Simulation summary

formula & theory & remark & result \\
\hline
two H sitting in one O vacancy of amorphous In$_2$O$_3$ & DD-PBE0 & a learned potential made the glass; not checked against measurements & standard deviation over sites of the transition level (+2/0) 0.24 eV; standard deviation over sites of the transition level (+2/0, after any downhill hop at each charge) 0.20 eV \\
N on O's site in amorphous In-Ga-Zn oxide (In:Ga:Zn = 1:2:1) & DFT-r2SCAN & a learned potential made the glass; not checked against measurements, and a related check on crystals missed; a single hole may be bound too weakly & standard deviation over sites of the transition level (+1/0) 0.49 eV; standard deviation over sites of the transition level (0/-1) 0.36 eV; standard deviation over sites of the transition level above valence band (+1/0) 0.48 eV; standard deviation over sites of the transition level above valence band (0/-1) 0.39 eV \\
Cl_O defect in a-In-Ga-Zn-O with a cation ratio of In:Ga:Zn = 1:3:6 & HISS & a learned potential made the glass; not checked against measurements; some of its traps are shallow in r2SCAN, and may ionise in a larger cell & standard deviation over sites of the transition level (+1/-1) 0.46 eV \\
N_O defect in a-In-Ga-Zn-O with a cation ratio of In:Ga:Zn = 2:1:1 & DFT-r2SCAN & a learned potential made the glass; not checked against measurements, and a related check on crystals missed; a single hole may be bound too weakly & standard deviation over sites of the transition level (+1/0) 0.38 eV; standard deviation over sites of the transition level (0/-1) 0.29 eV; standard deviation over sites of the transition level above valence band (+1/0) 0.37 eV; standard deviation over sites of the transition level above valence band (0/-1) 0.30 eV \\
O vacancy with two H inside, in amorphous InGaZnO (cation ratio In:Ga:Zn = 1:3:2) & DD-PBE0 & a learned potential made the glass; not checked against measurements & standard deviation over sites of the transition level (+2/0) 0.24 eV; standard deviation over sites of the transition level (+2/0, after any downhill hop at each charge) 0.34 eV \\
O vacancy with two H inside, in amorphous InGaZnO (cation ratio In:Ga:Zn = 1:1:4) & HSE06 (relaxed in HSE06) & a learned potential made the glass; not checked against measurements; the RPA puts such levels lower in energy & standard deviation over sites of the transition level (+2/0) 0.22 eV; standard deviation over sites of the transition level (+2/0, after any downhill hop at each charge) 0.23 eV \\
oxygen vacancy in amorphous indium–zinc oxide (In:Zn atomic ratio 1:1) & HSE06 (relaxed in HSE06) & a learned potential made the glass; not checked against measurements; the RPA puts such levels lower in energy; leaves out sites that trap nothing; some of its traps are shallow in r2SCAN, and may ionise in a larger cell & standard deviation over sites of the transition level (+2/0) 0.36 eV; standard deviation over sites of the transition level (+2/0, after any downhill hop at each charge) 0.31 eV; standard deviation over sites of the transition level (+2/0, with both charges kept at one site) 0.27 eV \\
O interstitial in amorphous InGaZnO$_4$ (cooling rate 3 K/ps) & HSE06 (relaxed in HSE06) & a learned potential made the glass; not checked against measurements, and a related check on crystals missed & standard deviation over sites of the transition level (0/-2) 0.18 eV; standard deviation over sites of the transition level (0/-1) 0.24 eV; standard deviation over sites of the transition level (-1/-2) 0.28 eV; standard deviation over sites of the transition level above valence band (0/-2) 0.16 eV; standard deviation over sites of the transition level above valence band (0/-1) 0.23 eV; standard deviation over sites of the transition level above valence band (-1/-2) 0.27 eV \\
N_O defect in a-In-Ga-Zn-O with a cation ratio of In:Ga:Zn = 10:1:1 & DFT-HSE06 & a learned potential made the glass; not checked against measurements, and a related check on crystals missed & standard deviation over sites of the transition level (+1/-1) 0.28 eV; standard deviation over sites of the transition level above valence band (+1/-1) 0.28 eV \\
H_O (one H on an O site) in amorphous In-Ga-Zn oxide with In:Ga:Zn = 5:1:3 & HISS & a learned potential made the glass; not checked against measurements; leaves out sites that trap nothing; some of its traps are shallow in r2SCAN, and may ionise in a larger cell & standard deviation over sites of the transition level (+1/-1) 0.29 eV; standard deviation over sites of the transition level (+1/-1, after any downhill hop at each charge) 0.31 eV \\
N_O defect in a-In-Ga-Zn-O with a cation ratio of In:Ga:Zn = 2:1:3 & DFT-HSE06 & a learned potential made the glass; not checked against measurements, and a related check on crystals missed & standard deviation over sites of the transition level (+1/-1) 0.33 eV; standard deviation over sites of the transition level above valence band (+1/-1) 0.30 eV \\
an O vacancy in amorphous In-Ga-Zn oxide (In:Ga:Zn = 2:3:1) & DD-PBE0 & a learned potential made the glass; not checked against measurements; some of its traps are shallow in r2SCAN, and may ionise in a larger cell & standard deviation over sites of the transition level (+2/0) 0.41 eV; standard deviation over sites of the transition level (+2/0, after any downhill hop at each charge) 0.34 eV; standard deviation over sites of the transition level (+2/0, with both charges kept at one site) 0.37 eV \\
Cl on O's site in amorphous In-Ga-Zn oxide (In:Ga:Zn = 4:2:3) & DFT-HSE06 & a learned potential made the glass; not checked against measurements; some of its traps are shallow in r2SCAN, and may ionise in a larger cell & standard deviation over sites of the transition level (+1/-1) 0.24 eV \\
H_O (one H on an O site) in amorphous In-Ga-Zn oxide with In:Ga:Zn = 4:1:1 & HSE06 (relaxed in HSE06) & a learned potential made the glass; not checked against measurements; the RPA puts such levels lower in energy; leaves out sites that trap nothing; some of its traps are shallow in r2SCAN, and may ionise in a larger cell & standard deviation over sites of the transition level (+1/-1) 0.29 eV; standard deviation over sites of the transition level (+1/-1, after any downhill hop at each charge) 0.32 eV \\
two H sitting in one O vacancy of amorphous Ga$_2$O$_3$ & DFT-r2SCAN & a learned potential made the glass; not checked against measurements; the RPA puts such levels lower in energy & standard deviation over sites of the transition level (+2/0) 0.09 eV; standard deviation over sites of the transition level (+2/0, after any downhill hop at each charge) 0.11 eV \\
interstitial H in amorphous In-Zn oxide (In:Zn = 5:1) & HISS & a learned potential made the glass; not checked against measurements; some of its traps are shallow in r2SCAN, and may ionise in a larger cell & standard deviation over sites of the transition level (+1/-1) 0.22 eV; standard deviation over sites of the transition level (+1/-1, after any downhill hop at each charge) 0.20 eV \\
oxygen vacancy in amorphous In–Ga–Zn–O (In:Ga:Zn = 3:1:2) & DFT-r2SCAN & a learned potential made the glass; not checked against measurements; the RPA puts such levels lower in energy; leaves out sites that trap nothing; some of its traps are shallow in r2SCAN, and may ionise in a larger cell & standard deviation over sites of the transition level (+2/0) 0.29 eV; standard deviation over sites of the transition level (+2/0, after any downhill hop at each charge) 0.29 eV; standard deviation over sites of the transition level (+2/0, with both charges kept at one site) 0.33 eV \\
interstitial oxygen in amorphous indium gallium oxide (In:Ga = 2:1) & HSE06 (relaxed in HSE06) & a learned potential made the glass; not checked against measurements, and a related check on crystals missed & standard deviation over sites of the transition level (0/-2) 0.21 eV; standard deviation over sites of the transition level (0/-1) 0.36 eV; standard deviation over sites of the transition level (-1/-2) 0.16 eV; standard deviation over sites of the transition level above valence band (0/-2) 0.22 eV; standard deviation over sites of the transition level above valence band (0/-1) 0.35 eV; standard deviation over sites of the transition level above valence band (-1/-2) 0.21 eV \\
oxygen vacancy in amorphous In–Ga–Zn–O (In:Ga:Zn = 1:1:2) & HISS & a learned potential made the glass; not checked against measurements; some of its traps are shallow in r2SCAN, and may ionise in a larger cell & standard deviation over sites of the transition level (+2/0) 0.32 eV; standard deviation over sites of the transition level (+2/0, after any downhill hop at each charge) 0.39 eV; standard deviation over sites of the transition level (+2/0, with both charges kept at one site) 0.31 eV \\
oxygen vacancy in amorphous gallium–zinc oxide (Ga:Zn atomic ratio 1:1) & DD-PBE0 & a learned potential made the glass; not checked against measurements & standard deviation over sites of the transition level (+2/0) 0.44 eV; standard deviation over sites of the transition level (+2/0, after any downhill hop at each charge) 0.36 eV; standard deviation over sites of the transition level (+2/0, with both charges kept at one site) 0.36 eV \\
N-for-O substitution in amorphous In-Zn oxide with 1 In to every 2 Zn & HSE06 (relaxed in HSE06) & a learned potential made the glass; not checked against measurements, and a related check on crystals missed & standard deviation over sites of the transition level (+1/-1) 0.19 eV; standard deviation over sites of the transition level (+1/0) 0.33 eV; standard deviation over sites of the transition level (0/-1) 0.30 eV; standard deviation over sites of the transition level above valence band (+1/-1) 0.22 eV; standard deviation over sites of the transition level above valence band (+1/0) 0.34 eV; standard deviation over sites of the transition level above valence band (0/-1) 0.32 eV \\
F_O defect in a-In-Ga-Zn-O with a cation ratio of In:Ga:Zn = 5:1:6 & DFT-HSE06 & a learned potential made the glass; not checked against measurements; some sites trap no further electrons; some of its traps are shallow in r2SCAN, and may ionise in a larger cell & standard deviation over sites of the transition level (+1/-1) 0.29 eV \\
single H trapped at an O vacancy in amorphous In–Zn–O with an In:Zn cation ratio of 1:5 & DFT-r2SCAN & a learned potential made the glass; not checked against measurements; the RPA puts such levels lower in energy; leaves out sites that trap nothing; some of its traps are shallow in r2SCAN, and may ionise in a larger cell & standard deviation over sites of the transition level (+1/-1) 0.30 eV; standard deviation over sites of the transition level (+1/-1, after any downhill hop at each charge) 0.30 eV \\
N-for-O substitution in amorphous In-Ga oxide with 1 In to every 2 Ga & HISS & a learned potential made the glass; not checked against measurements, and a related check on crystals missed; a single hole may be bound too weakly & standard deviation over sites of the transition level (+1/0) 0.58 eV; standard deviation over sites of the transition level (0/-1) 0.69 eV; standard deviation over sites of the transition level above valence band (+1/0) 0.61 eV; standard deviation over sites of the transition level above valence band (0/-1) 0.68 eV \\